First-principles data

formula & space group & case & theory & remark & result \\
\hline
HfTaC2 & P4/mmm & - & LDA (VWN) & - & calculated bandgap energy 0.00 eV \\
CuZn3O4 & C2/m & -1.5% biaxial strain in the (001) plane, other dimensions held & DFT (LDA) & doubtful & strain energy Es 6.449 meV per atom \\
CuO & P42/mmc & -1.5% biaxial strain in the (001) plane & DFT-PBE & doubtful & strain along the (001) plane normal 1.188 % \\
Sn2GeSi2 & R3m & - & DFT-PBEsol & - & density of electronic states g(E) within roughly 0.2 eV on either side of the Fermi level 0.041 states/eV per atom \\
WMoO5 & Amm2 & - & DFT-r2SCAN & - & cell length a 3.790 angstrom; unit cell dimension b 3.737 angstrom; c-axis lattice parameter 13.03 angstrom; ρ 6.475 g/cm³; average nearest-neighbor distance 1.897 angstrom; shortest O–X distance (X in the first shell) 1.833 angstrom \\
PbWSe4 & P2/m & - & rev-vdW-DF2 & - & E_f -0.23 eV/atom \\
TaNbP2 & Imm2 & - & DFT (LDA) & - & average volume per atom 15.4 Å³ per atom \\
Ca3GeS & Imma & -4.5% uniaxial strain along [010] & DFT (LDA) & - & average volume per atom 26.4 Å³ per atom \\